Simulation summary

Crystal & Space group & System & Functional & Remark & Result \\
\hline
SrCr$_4$Se$_8$ & R-3m & - & r2SCAN+rVV10 & metallic, and in good metals electrons carry most of the heat & bulk over shear modulus 2.02; longitudinal sound speed 3.68 km/s; transverse sound speed 2.01 km/s; mean sound speed 2.24 km/s; Debye temperature 229 K; minimum lattice thermal conductivity 0.51 W/(m K) \\
Cu$_{13}$Ge$_2$ & P-1 & - & r²SCAN & - & states at the Fermi level 0.26 per eV per atom \\
Fe$_3$Al$_5$O$_{12}$ & C2/m & - & r2SCAN+U & - & shear modulus 81.5 GPa; Young's modulus 215 GPa; Poisson ratio 0.32; density 4.15 g/cm³; hydrostatic bulk modulus 195 GPa; universal anisotropy index 1.0 \\
Sr$_2$CoRhO$_6$ & C2/m & - & HSE & - & calculated band gap 0.0 eV \\
Ag4ZrS4 & I-42m & - & r²SCAN & - & gap slope with pressure 48.2 meV/GPa; calculated gap slope with log volume -2.09 eV; hydrostatic bulk modulus 43.4 GPa \\
Cs2SbF8 & C2/m & - & r²SCAN & - & nearest neighbours (Sb–F) 1.89 Å; nearest neighbours (F–F) 1.98 Å; nearest neighbours (Cs–F) 2.92 Å \\
Ta3W4Mo2 & P-3m1 & - & r²SCAN & - & absorption of a small sphere in water (400 to 700 nm) 11 μm²/μm³; absorption of a small sphere in water (700 to 1350 nm) 4.1 μm²/μm³ \\
RbLuF4 & Cmcm & - & r²SCAN & - & electron effective mass 0.57 m_e \\
RbMgCd3Sb3 & Pmm2 & - & r2SCAN+rVV10 & - & electron mass (along a) 0.14 m_e; electron mass (along b) 0.15 m_e; electron mass (along c) 9.7 m_e \\
Sc$_2$Zn$_3$Ga$_2$ & C2/m & - & r²SCAN & - & permittivity at 633 nm (ε1) 2.6; permittivity at 633 nm (ε2) 20 \\
Y$_3$Fe$_2$Ge$_4$ & C2/m & - & r²SCAN & - & magnetic moment 0.0 μB/atom \\
La$_2$CoSnO$_6$ & P2$_1$/c & 119Sn Mössbauer resonance & r²SCAN & - & isomer shift against CaSnO3 or SnO2 (Sn) 0.20 mm/s; quadrupole splitting (Sn) 0.15 mm/s; field gradient Vzz (Sn) -1.65 ×10²¹ V/m²; field gradient's asymmetry (Sn) 0.71 \\